Simulation summary

RPBE on rescaled r2SCAN geometries predicts that a free-standing 0.67 nm thick (111) film of Ir [Fm-3m] (3 atomic layers, with 7.8 Cl atoms/nm² adsorbed in an ordered layer on the top face, 300 K, current along [1-21]) (remark: not checked against measurements; the adsorbed atoms are so close that they probably repel and overlap) has a ballistic conductance per width G/W at -0.2 eV relative to the Fermi level of 14.2 G₀/nm, a ballistic conductance per width G/W at -0.1 eV relative to the Fermi level of 14.4 G₀/nm, a ballistic conductance per width G/W at +0.1 eV relative to the Fermi level of 14.5 G₀/nm and a ballistic conductance per width G/W at +0.2 eV relative to the Fermi level of 14.8 G₀/nm.